Q: What does DFT-r2SCAN give for polar o-phase ZrO$_2$ (Pca21, No. 29) with anion-site fractions of 3.12% N and 3.12% Cl (stress-free, Zr32O60N2Cl2 cell) (remark: not checked against measurements)?
A: The a lattice parameter is 5.320 Å, the cell parameter b is 5.108 Å and the c lattice parameter is 5.129 Å.

Task: estimate the r2SCAN ΔSCF result for C on O's site next to Zn on Al's site in alpha-Al2O3 in R-3c (charge +1, atom: Zn with 5 O at 1.86 to 2.32 Å and 1 C at 2.01 Å, part of the defect) (remark: such values missed their lab check, which had only other elements).
Answer: Zn 2p XPS chemical shift vs. Zn on the Al site (q = -1) 1.25 eV, Zn 2p initial-state CLS vs. Zn_Al (q = -1) 1.81 eV and core-hole screening contribution to the Zn 2p binding-energy shift with respect to substitutional Zn_Al with charge -1 -0.56 eV

Q: What does PBEsol ΔSCF on HSE06 geometries give for an O atom (bonded to 1 Si at 1.58 Å and 1 Hf at 2.03 Å with an angle of 114°; 3.2 Å from the defect's centre; 0.3 Å into the amorphous SiO2 from the interface) at an O vacancy with 2 Al in place of 2 Hf beside it (charge 0; 1.3 Å into the monoclinic HfO2 from the interface) in a stack of monoclinic HfO2(001) on amorphous SiO2 (remark: atoms' shifts narrowly missed their lab check; one small model of the interface; includes this model's interface dipole)?
A: The ΔBE of O 1s (reference: mean line inside monoclinic HfO$_2$, defect absent) is -0.03 eV, the initial-state part of the O 1s XPS chemical shift, measured from the mean line position within the monoclinic HfO$_2$ with the defect absent is -0.88 eV and the O 1s core-level shift due to final-state effects, taking as reference the mean line inside the defect-free monoclinic HfO$_2$ layer is 0.85 eV.

Task: estimate the r2SCAN+rVV10 result for tin-doped γ-InSe, R3m, with Sn substituting for 3.12% of the In atoms (5.3×10²⁰ /cm³) (bulk layered crystal, periodic array of neutral dopants, site beside 3 Se and 1 In (in its layer's upper half, along z), at the undoped r2SCAN+rVV10 lattice, site symmetry m) (remark: not checked against measurements; another form is close in energy, and other methods may prefer it).
Answer: mean normal strain (ε$_{xx}$ + ε$_{yy}$ + ε$_{zz}$)/3 on freeing the cell 0.094 %, c-axis lattice strain upon cell relaxation 0.210 %, fractional change in lattice spacing normal to c if the supercell were relaxed 0.036 %, (Δa/a)/N$_{dopant}$ 1.77 Å3 and theoretical shift in band-gap energy when only the dopants' lattice strain is included 0.006 eV

Q: What does DFT-PBEsol give for the band of the antisymmetric Hf-O stretch of O bonded to three Hf (mixed with the Hf-O stretch of O bonded to two Hf; the 3rd highest in wavenumber of 3 such; one mode per cell) at the reacting site after the step O-H* + (O)2HfCl2* → (O)3HfCl* + HCl (earlier: HfCl4 binds at O-H and loses Cl as HCl, then the grafted group loses Cl as HCl to another O-H; one surface proton had also moved) on hydroxylated monoclinic HfO2(001), with 7.6 bridging OH per nm² (1.1 nm² cell) (remark: such values missed their lab check in r2SCAN+rVV10; the product may have lower forms)?
A: The harmonic vibrational wavenumber ν̃ is 619 cm⁻¹.

Q: What does PBEsol ΔSCF on r2SCAN+rVV10 geometries give for an O atom (in C2H5O2; bonded to C, and to Si of the surface) of reacted acetic acid (turned into C2H5O2 (with H from the slab, on Si)) on low (α) cristobalite SiO$_2$(101) with 4.9 Si-H per nm² (coverage 0.61 per nm²) (remark: not checked against measurements; other products may be lower)?
A: The O 1s binding energy shift relative to O bonded to C in gas-phase AcOH is -0.64 eV.

Q: What does r2SCAN+rVV10 give for wurtzite Al0.75Sc0.25N with Ca on 8.33% of the cation sites and Zr on 8.33% of the cation sites (stress-free, one quasi-random Al28Sc12Zr4Ca4N48 cell, uniform polarization reversal through the layered hexagonal structure)?
A: The volume per cation at the transition state is 23.19 Å3, the c/a ratio at the transition state is 1.270 and the theoretical electronic band gap (at the transition state) is 1.71 eV.

Q: What does rev-vdW-DF2 give for an ordered monolayer of the phosphonic acid C4H11O3P (R-PO(OH)2 → RPO3H* + ½ H2, R = butyl) on bare Pt(111) (5 molecules per nm², 1 per cell) (remark: this kind of calculation missed its lab check; such changes were mostly too negative; includes a rearrangement of the surface)?
A: The work function difference (coated minus uncoated) is -2.35 eV.

Task: estimate the RPBE//rev-vdW-DF2 result for NH$_2$ adsorbate on Rh(111) with a preadsorbed Me-amd density of 2.5 nm⁻² (1.57 nm² cell, Me-amd: N,N'-dimethylacetamidinate) (remark: the same calculation in rev-vdW-DF2 missed its lab check on clean surfaces).
Answer: energy of formation from NH$_3$(g) and H$_2$(g) 0.32 eV

Q: What does RPBE ΔSCF on r2SCAN+rVV10 geometries give for an N atom (in H6NSi2; bonded to 2 Si, and to Ti of the surface) of the adsorbed product of the step SiH3(NSi2H6) → SiH3* + NSi2H6* on TiN(100) (clean surface) (coverage 0.86 per nm²) (remark: not checked against measurements; the program warned about the relaxation's electronic state; the product may have lower forms)?
A: The shift in N 1s core ionisation energy (binding energy plus adsorbate-free surface work function) relative to nitrogen attached to 3 Si in SiH$_3$(NSi$_2$H$_6$) gas is -3.49 eV.

Q: What does DFT-r2SCAN give for interstitial O neighboring a Ta substitutional on Hf in ordered Hf$_{0.5}$Zr$_{0.5}$O$_2$ in #7 (an ordered alloy, in its lowest form at each charge) (remark: not checked against measurements)?
A: The (-1/-2) charge transition level above the VBM is 4.19 eV, the pressure dependence of the (-1/-2) level above E$_V$, d(E$_T$ − E$_V$)/dP is 25 meV/GPa and the shift per unit pressure of the (-1/-2) trap depth measured from the conduction band edge, E$_C$ − E$_T$ is -12 meV/GPa.

Q: What does DFT-HSE06 give for Rh on Mg's site in MgZnO2 in Pmc21 (an ordered alloy, with the pure elements as reservoirs) (remark: a hybrid suits this metal reservoir poorly; not checked against measurements)?
A: The defect formation energy with E$_F$ halfway between the VBM and CBM is 5.75 eV, the preferred defect charge q with the electron chemical potential at mid-gap is 0.00 e, the defect formation energy of the +3 charge state for E$_F$ at the valence band edge is 2.58 eV, the defect formation energy of the +2 charge state for E$_F$ at the valence band edge is 3.06 eV, the defect formation energy of the +1 charge state for E$_F$ at the valence band edge is 3.96 eV and the defect formation energy of the 0 charge state for E$_F$ at the valence band edge is 5.75 eV.

Task: estimate the DFT-r2SCAN result for an O atom (bonded to 1 In and 3 Zn; 3.80 Å from the defect) at an O vacancy (charge 0; the missing O was bonded to 2 In and 2 Zn; nearest metals In at 1.5 Å, Zn at 1.8 Å, Zn at 2.2 Å, Ga at 3.0 Å and In at 3.1 Å) in amorphous In-Ga-Zn oxide (In:Ga:Zn = 1:1:4) (remark: such values missed their lab check; a learned potential made the glass).
Answer: ¹⁷O quadrupolar coupling constant C_Q 2.60 MHz and asymmetry parameter η of the electric field gradient tensor 0.30

Q: What does r2SCAN with a full core hole give for an O atom (neighbours Ga at 1.81 Å (which has 4 O), Zn at 2.06 Å (5 O), In at 2.23 Å (6 O), In at 2.31 Å (6 O); 2.72 Å from the defect) at an O vacancy (charge +2; the missing O was bonded to 1 In, 2 Ga and 1 Zn; nearest metals Zn at 2.4 Å, Ga at 2.5 Å, In at 2.8 Å, Ga at 2.9 Å and Ga at 3.5 Å) in amorphous indium gallium zinc oxide with an atomic ratio of In:Ga:Zn = 3:2:1 (remark: such values missed their lab check; a learned potential made the glass)?
A: The ΔE$_{onset}$ (O K-edge XAS, relative to the same atom without the defect) is -0.01 eV and the O K-edge absorption centroid shift relative to the same atom without the defect is -0.04 eV.

Task: estimate the optB88-vdW//rev-vdW-DF2 result for SiCl4 adsorbed on Si-terminated NiSi2(111) precovered with 5.2 Cl per nm² (1.15 nm² cell) (remark: the same calculation in rev-vdW-DF2 missed its lab check on clean surfaces).
Answer: adsorption energy (negative values indicate binding) -0.71 eV and ΔΔE_ads vs. clean surface (positive = weaker binding) -0.19 eV

Task: estimate the ωB97M-V/SMD//B3LYP-D4 with no outer waters result for the aqueous conversion of [Cd(C2H3O2)(OH)(H2O)3] (distorted trigonal bipyramidal, singlet, ligand bound by 1 carboxyl O) to [Cd(C2H3O2)(OH)(H2O)] (tetrahedral, singlet, ligand bound by 2 carboxyl O) (balanced by liquid water; ligand, in any protonation state: acetate) (remark: not checked against measurements).
Answer: standard free energy change ΔG° at 25 °C -0.6 kJ/mol